Within PBEsol ΔSCF on r2SCAN+rVV10 geometries, a surface O atom (bonded to 2 Si of the adsorbate; 0.7 Å above the adsorbate-free surface's top heavy atom) beside reacted Si2H6 (split into H3OSi (with O from the slab, with no bond to the surface) and SiH3 (on O)) on clean surface of InGaZnO4 in the amorphous phase (coverage = 0.86/nm2) (remark: its lab check passed, but had no case like this; one small patch, and a learned potential made the glass; other products may be lower) is found to have a core-level O 1s binding energy (from the vacuum level of the adsorbate-free surface, calibrated to one measured line) of 537.54 eV and a core-level O 1s binding-energy shift (relative to the substrate's own line) of 1.46 eV.

The reaction O-Mg(C5H5)* + NH3 → O-Mg(NH2)* + CpH (co-reactant's ligand exchange; following O-H* + MgCp2 → O-Mg(C5H5)* + CpH; the grafted Mg is bonded to one O and one OH of the surface) on α-cristobalite SiO2(101) terminated by 4.9 non-geminal single silanol groups per nm² (1.63 nm² surface cell) was studied in transition-state theory on rev-vdW-DF2//r2SCAN+rVV10 (remark: r2SCAN+rVV10 missed its lab check on barriers), where its log10 of the rate of crossing the barrier in s⁻¹ (from the gas at 1 Torr, per free site, 200 °C) equals 0.1, its log10 of the rate of crossing the barrier in s⁻¹ (from the gas at 1 Torr, per free site, 300 °C) equals 0.5, its log10 of the rate of crossing the barrier in s⁻¹ (from the gas at 1 Torr, per free site, 400 °C) equals 0.7, its log10 of the rate constant of crossing the barrier in s⁻¹ (from the adsorbed state, 100 °C) equals -2.4, its log10 of the rate constant of crossing the barrier in s⁻¹ (from the adsorbed state, 200 °C) equals 0.8 and its log10 of the rate constant of crossing the barrier in s⁻¹ (from the adsorbed state, 300 °C) equals 2.9.